DFT-HSE06 gives NiYScSiO6 (space group R3) a formation energy of -2.95 eV atom⁻¹.
DFT-PBEsol predicts that Ir$_{3}$Ru$_{3}$MoTa (space group P$\bar{6}$m2, #187) has a formation energy of -0.36 eV atom⁻¹.
DFT-PBEsol gives Al3Zn5P4 (space group Cm) a formation energy of 0.10 eV atom⁻¹.
PET-OMat-S (machine-learned potential) gives tetragonal gallium aluminum antimonide GaAl<sub>2</sub>Sb<sub>3</sub> (space group I-4m2) (at 1.5 GPa) (remark: without LO-TO splitting) a top zone-centre optical mode of 340 cm⁻¹.
HISS gives rhombohedral manganese platinum fluoride MnPtF<sub>6</sub> (space group R-3) (+3% uniaxial strain along [11-20]) a magnetization M of 0.00 μB per atom.
DD-r2SCANH predicts that β-Ga<sub>2</sub>O<sub>3</sub> (space group C2/m) (+3% biaxial strain in the (010) plane, other dimensions held) has a computed E<sub>g</sub> of 4.88 eV. Experimentally, unstrained Ga2O3 (C2/m) has a band gap of 4.8 eV (approximate).
PET-MAD-S 1.6 (machine-learned potential) predicts that monoclinic Ba<sub>2</sub>SrSnSe<sub>3</sub>S (space group Pm) has a lowest q = 0 optical phonon frequency ν<sub>opt</sub> (minus sign if imaginary) of -28.52 cm⁻¹.
DFT-r2SCAN gives tetragonal CaMgAgAlS<sub>4</sub> (space group I-4) a formation energy of -1.42 eV atom⁻¹.
DFT-HSE06 gives tetragonal Cd<sub>2</sub>GeSiN<sub>4</sub> (space group I-4) a computed E<sub>g</sub>^dir of 2.878 eV.
DFT-PBEsol predicts that cubic Ti<sub>3</sub>Rh intermetallic (space group Fm-3m) (remark: not the ground state) has a Debye temperature from elastic constants of 380.3 K.
DFT-r2SCAN gives monoclinic K<sub>2</sub>CuF<sub>2</sub>Br<sub>2</sub> (space group C2/m) a maximum atom-resolved spin moment of 0.690 μ_B.
DFT (LDA) gives AlIn3P3Sb (space group Pm) (+2.4% uniaxial strain along [100]) a strain-induced change in total energy of 2.780 meV/atom and a uniaxial stress (+ tensile, − compressive) of 1.490 GPa.
PBEsol on HSE06 bands + SOC predicts that Al3NAs2 (space group I-4m2) (+0.75% uniaxial strain along [110]) has a mean mobility of electrons over crystal directions at 300 K of 1395 cm2/V·s, an electron mobility along the stress direction at 300 K of 1141 cm2/V·s, an average electron mobility perpendicular to the stress at 300 K of 1522 cm2/V·s, a hole mobility at 300 K averaged over x, y and z of 241.3 cm2/V·s, a hole mobility along the stress direction at 300 K of 286.3 cm2/V·s and a mean hole mobility transverse to the applied stress at 300 K of 218.8 cm2/V·s.
DFT-r2SCAN gives orthorhombic lead cadmium sulfide Pb<sub>2</sub>CdS<sub>3</sub> (space group Immm) (+4.5% biaxial strain in the (001) plane) a longest center-to-vertex distance in the Cd coordination polyhedron of 3.081 Å and an out-of-plane strain ε<sub>⊥</sub> for the (001) orientation of -3.147 %.
DFT-HSE06 gives Zn2STe (space group R3m) (+1.8% shear strain between [0001] and [1-100]) (remark: without LO-TO splitting) a top zone-centre optical mode of 324 cm⁻¹.
DFT-HSE06 gives monoclinic Mg<sub>3</sub>ZnSeTe<sub>3</sub> (space group Pm) a cell volume per atom of 30.7 Å^3/atom.
DFT-HSE06 predicts that AlYO3 (space group R-3) has a computed E<sub>g</sub> of 6.44 eV.
DFT-HSE06 gives Zr2RhNiCu2Al2 (space group P-4m2) a cell volume per atom of 15.0 Å^3/atom.
DFT-r2SCAN predicts that trigonal Ge<sub>2</sub>MgS<sub>2</sub>Te (space group P3m1) (remark: without LO-TO splitting) has a top zone-centre optical mode of 326 cm⁻¹.
DFT-r2SCAN predicts that rhombohedral ZnSiAs<sub>2</sub> (space group R3m) (+2% biaxial strain in the (11-20) plane, other dimensions held) has an average nearest-neighbor distance of 2.378 Å, a shortest Si–neighbor distance in the first coordination shell of 2.306 Å and a longest center-to-vertex distance in the Si coordination polyhedron of 2.532 Å.
MACE-MPA-0 (machine-learned potential) predicts that tetragonal NaAgCaSnS<sub>4</sub> (space group I-4) has a Voigt–Reuss–Hill shear modulus of 9.21 GPa, a VRH Young's modulus of 25.43 GPa, a stiffness matrix element C11 of 46.82 GPa, a stiffness matrix element C12 of 35.11 GPa, a stiffness matrix element C13 of 31.47 GPa and a stiffness matrix element C33 of 36.43 GPa.
MACE-MPA-0 (machine-learned potential) predicts that La2GeTiO6 (space group R-3) has a lowest q = 0 optical phonon frequency ν<sub>opt</sub> (minus sign if imaginary) of -217.3 cm⁻¹.
DFT (LDA) gives cubic ScCo<sub>3</sub>Al<sub>4</sub> intermetallic (space group Im-3m) a magnetization M of 0.00 μB per atom.
evGW0@r2SCAN gives trigonal cadmium zinc telluride Cd<sub>3</sub>ZnTe<sub>4</sub> (space group P3m1) a computed E<sub>g</sub> of 1.80 eV.